the reaction Co(cyclo[CCHCHCHCH])(CO)2* → Co(CO)2* + cyclo[CCHCHCHCH]* on Co/Si-terminated CoSi2(110) was studied in optB88-vdW//rev-vdW-DF2 (remark: this method puts whole depositions too far uphill), where its surface reaction energy ΔE, each adsorbate in its own cell equals 0.23 eV.